Computed values

ordered Hg0.75Cd0.25Se0.125S0.375Te0.5 (No. 6) by PET-OMat-S (machine-learned potential) -> highest zone-centre vibration of the computed cell 235.2 cm⁻¹, energy of mixing from Hg3CdSe2Te2 and Hg3CdS2Te2 in the R3m structure -2.686 meV/atom